Computed values

RPBE//r²SCAN+rVV10 run on bare rutile SnO2(110), reaction Hf(NMe2)4 → Hf(NMe2)3* + NMe2* (dissociative adsorption), 1.29 nm² slab cell (remark: r2SCAN+rVV10 missed its lab check on barriers; a higher saddle may lie on the way; charge probably enters the slab's conduction band, so it's sensitive to the k-mesh and method; its electronic state is in doubt; sensitive to the slab's thickness; the saddle covers only a later part of the step) finished: transition state energy with respect to the isolated reactants = -0.63 eV
rev-vdW-DF2 on r²SCAN+rVV10 geometries run on amorphous Si44O66 cell representing SiOₓ at x = 1.5, reaction Si-O + HCl → Si-Cl + H-O of one molecule with one Si-O bond, attack at the Si of one SiO4 unit, 1.63 Å bond taken as typical, leaving O shared by 2 Si with a bridging angle of 156° (remark: barely checked against measurements; the glass is a bond-switching model; probably about 0.2 eV too low, to judge by coupled cluster on molecules) finished: transition-state energy relative to the gas-phase molecule and pristine glass = 1.45 eV, ETS − E(lowest state of the molecule beside the bond) = 1.47 eV
ωB97M-V//r²SCAN+rVV10 run on otherwise hydrogen-terminated diamond(111), reaction B(CH3)3(g) → B(CH3)2* + CH3* (dissociative adsorption) at two neighbouring top atoms (bare C and bare C), 0.88 nm² slab cell (remark: r2SCAN+rVV10 missed its lab check on barriers; a spin crossing wasn't calculated; a structure isn't fully relaxed; its electronic state is in doubt) finished: transition state energy with respect to the isolated reactants = -0.37 eV
PBE0-D3(BJ) on r²SCAN+rVV10 geometries run on a-SiC:H with 42 at.% H (modeled as Si40C44H60), reaction Si-C + HCl → Si-Cl + H-C of one molecule with one Si-C bond, minimum from a search over such bonds (remark: barely checked against measurements; the glass is a bond-switching model; probably about 0.2 eV too low, to judge by coupled cluster on molecules; the molecule may have easier ways to react) finished: transition-state energy relative to the gas-phase molecule and pristine glass = 0.46 eV
r²SCAN on r²SCAN+rVV10 geometries run on a-GeSe2, reaction Se-Se + HBr → Se-Br + H-Se of one molecule with one Se-Se bond, at one typical 2.34 Å bond, attacked Se bonded to 1 Se and 1 Ge, leaving Se bonded to 1 Se and 1 Ge at 102° to the bond (remark: barely checked against measurements; a learned potential made the glass; probably about 0.2 eV too low, to judge by coupled cluster on molecules; the highest of 2 saddles; the attacked bond doesn't fully break) finished: transition-state energy relative to the gas-phase molecule and pristine glass = 1.59 eV, ETS − E(lowest state of the molecule beside the bond) = 1.77 eV
r²SCAN+rVV10 run on otherwise H-terminated AlN(0001), reaction AlCH3(g) + NH2* → NH(AlH(CH3))* (insertion in a surface bond) at a surface Al atom, θ(H) = 3/4, H adsorbed on a neighbouring Al atom, in-plane cell area 1.00 nm² (remark: not checked against measurements; a lower path may exist; the path was followed in a higher electronic state; the surface rearranged as it relaxed) finished: transition state energy with respect to the isolated reactants = -1.59 eV, backward reaction barrier = 2.09 eV
r²SCAN+rVV10 run on a-Hf2Si2O5N2, reaction Hf-O + H2 → Hf-H + H-O of one molecule with one Hf-O bond, single representative site, Hf-O length 2.11 Å, attacked Hf coordination 4 O + 2 N, leaving O coordination 1 Si + 2 Hf, angles at O of 97 and 100 deg to the bond (remark: barely checked against measurements; a learned potential made the glass; other bonds change too; probably about 0.2 eV too low, to judge by coupled cluster on molecules; the search is unsure in glasses with a metal) finished: transition-state energy relative to the gas-phase molecule and pristine glass = 2.55 eV
r²SCAN on r²SCAN+rVV10 geometries run on a-GeO2, reaction Ge-O + HBr → Ge-Br + H-O of one molecule with one Ge-O bond, minimum from a search over such bonds (remark: barely checked against measurements; a learned potential made the glass; probably about 0.2 eV too low, to judge by coupled cluster on molecules; the attacked bond doesn't fully break; a higher saddle may lie on the way) finished: transition-state energy relative to the gas-phase molecule and pristine glass = 0.25 eV
rev-vdW-DF2 on r²SCAN+rVV10 geometries run on a-SrTiO3, reaction Sr-O + NH3 → Sr-NH2 + H-O of one molecule with one Sr-O bond, d(Sr–O) = 2.61 Å, bond selected for a low-lying product, attacked Sr 8-fold coordinated by O, leaving O bonded to 1 Ti and 3 Sr, angles 87°, 104°, 159° to the bond (remark: barely checked against measurements; a learned potential made the glass; other bonds change too; probably about 0.2 eV too low, to judge by coupled cluster on molecules; the search is unsure in glasses with a metal; the attacked bond doesn't fully break) finished: transition-state energy relative to the gas-phase molecule and pristine glass = 0.60 eV, ETS − E(lowest state of the molecule beside the bond) = 0.27 eV
rev-vdW-DF2//r²SCAN+rVV10 run on clean silicon (001) 2×1 surface with SB steps of the rebonded type, reaction C2H2(g) → C2H2* (addition to dangling bonds; one C atom bonds to each site) at two neighbouring rebonded atoms at a step's foot (bare Si and bare Si), 4.73 nm² slab cell (remark: r2SCAN+rVV10 missed its lab check on barriers; a barrierless path may exist; a higher saddle may lie on the way; a lower path may exist; the saddle may be that of another motion; the steps were kept buckled, though a level form with spins is lower in some methods) finished: transition state energy with respect to the isolated reactants = -0.70 eV
r²SCAN+rVV10 run on a-As2Se3, reaction As-Se + HCl → As-Cl + H-Se of one molecule with one As-Se bond, single 2.42 Å bond picked for low TS energy, attacked As 3-fold coordinated by Se, leaving Se 2-fold coordinated by As, bond angle at that Se 105° (remark: barely checked against measurements; a learned potential made the glass; probably about 0.2 eV too low, to judge by coupled cluster on molecules; the attacked bond doesn't fully break) finished: transition-state energy relative to the gas-phase molecule and pristine glass = 0.29 eV, ETS − E(lowest state of the molecule beside the bond) = 0.66 eV
r²SCAN+rVV10 run on organosilicate glass (SiCOH) with CH3/Si = 1 (Si22C22O33H66 model), reaction Si-CH3 + HBr → Si-Br + CH4 of one molecule with one Si-CH3 bond, site selected for a low-lying product state, Si–C distance 1.85 Å, first shell of 2 O and 2 C for the attacked Si, 3 H and 1 Si for the leaving C, Si–C–neighbor angles 111°, 111°, 112° (remark: barely checked against measurements; the glass is a bond-switching model; probably about 0.2 eV too low, to judge by coupled cluster on molecules) finished: transition-state energy relative to the gas-phase molecule and pristine glass = 1.05 eV, ETS − E(lowest state of the molecule beside the bond) = 1.37 eV
rev-vdW-DF2 on r²SCAN+rVV10 geometries run on a-HfSiO4, reaction Si-O + HBr → Si-Br + H-O of one molecule with one Si-O bond, single site chosen for a low-energy TS and product: bond length 1.6 Å, Si under attack bound to 4 O, departing O bound to 2 Si with a bond angle of 130° (remark: barely checked against measurements; a learned potential made the glass; other bonds change too; probably about 0.2 eV too low, to judge by coupled cluster on molecules; the search is unsure in glasses with a metal; the highest of 2 saddles; the attacked bond doesn't fully break; a higher saddle may lie on the way) finished: transition-state energy relative to the gas-phase molecule and pristine glass = 0.66 eV
PBE0-D3(BJ) on r²SCAN+rVV10 geometries run on a-SiOCN containing 11 at.% H (Si40O40N18C10H14 cell), reaction Si-N + HBr → Si-Br + H-N of one molecule with one Si-N bond, one typical scissile bond of 1.78 Å, first coordination shell of the attacked Si: 1 O, 2 N, 1 C, of the leaving N: 3 Si at 109° and 126° from the bond (remark: barely checked against measurements; the glass is a bond-switching model; probably about 0.2 eV too low, to judge by coupled cluster on molecules; the attacked bond doesn't fully break) finished: transition-state energy relative to the gas-phase molecule and pristine glass = 1.33 eV, ETS − E(lowest state of the molecule beside the bond) = 1.96 eV
HSE06-D3(BJ)//r²SCAN+rVV10 run on bixbyite-structure Y2O3(111) fluorinated to 3.1 F per nm², ligand transfer F* + SiHCl(CH3)2 → Cl* + SiHF(CH3)2, which hands Cl to a top Y atom (originally bonded to 3 O and 3 F), lateral cell area of 1.94 nm² (remark: r2SCAN+rVV10 missed its lab check on barriers) finished: TS energy relative to separated reactants = 0.23 eV, reverse barrier from the adsorbed products = 1.56 eV
rev-vdW-DF2 on r²SCAN+rVV10 geometries run on amorphous phosphosilicate with a 1:8 phosphorus-to-silicon atom ratio (represented by Si32P4O74), reaction P-O + HBr → P-Br + H-O of one molecule with one P-O bond, single representative site, bond length 1.56 Å, bond angle 127° at the leaving O, nearest neighbors 4 O for the attacked P and 1 P and 1 Si for the leaving O (remark: barely checked against measurements; the glass is a bond-switching model; other bonds change too; probably about 0.2 eV too low, to judge by coupled cluster on molecules; the highest of 2 saddles; a higher saddle may lie on the way) finished: transition-state energy relative to the gas-phase molecule and pristine glass = 2.17 eV, ETS − E(lowest state of the molecule beside the bond) = 2.35 eV
HSE06-D3(BJ)//r²SCAN+rVV10 run on α-cristobalite SiO2(101) with 4.9 single silanols per nm², etch step (*O)3SiCl + HCl(g) + H2O(g) → (*O)2SiCl2 + *OH + H2O(g) (HCl breaking the Si-O back bond, with H2O as the proton's relay), 1.63 nm² cell (remark: r2SCAN+rVV10 missed its lab check on barriers; a higher saddle may lie on the way; a lower path may exist) finished: barrier height relative to the separated reactants = 0.91 eV, reverse barrier from the adsorbed products = 0.35 eV
rev-vdW-DF2 on r²SCAN+rVV10 geometries run on amorphous Si2N2O, reaction Si-O + CH3OH → Si-OCH3 + H-O of one molecule with one Si-O bond, at one 1.64 Å bond picked as typical, with the attacked Si bonded to 1 O and 3 N, and the leaving O to 2 Si at an angle of 128° to the bond (remark: barely checked against measurements; a learned potential made the glass; probably about 0.2 eV too low, to judge by coupled cluster on molecules; the attacked bond doesn't fully break) finished: transition-state energy relative to the gas-phase molecule and pristine glass = 3.34 eV
PBE0-D3(BJ) on r²SCAN+rVV10 geometries run on amorphous MgSiO3, reaction Si-O + HBr → Si-Br + H-O of one molecule with one Si-O bond, at one 1.64 Å bond picked for a low transition state, with the attacked Si bonded to 4 O, and the leaving O to 2 Si and 1 Mg at angles of 124° and 130° to the bond (remark: barely checked against measurements; a learned potential made the glass; other bonds change too; probably about 0.2 eV too low, to judge by coupled cluster on molecules; the search is unsure in glasses with a metal) finished: transition-state energy relative to the gas-phase molecule and pristine glass = 1.78 eV
PBE0-D3(BJ) on r²SCAN+rVV10 geometries run on a-GeSe, reaction Ge-Se + H2 → Ge-H + H-Se of one molecule with one Ge-Se bond, one site picked for a low-lying product, d(Ge–Se) = 2.4 Å, ∠Ge–Se–Ge = 94°, attacked Ge bound to 4 Se, leaving Se to 2 Ge (remark: barely checked against measurements; a learned potential made the glass; probably about 0.2 eV too low, to judge by coupled cluster on molecules) finished: transition-state energy relative to the gas-phase molecule and pristine glass = 1.84 eV, ETS − E(lowest state of the molecule beside the bond) = 1.75 eV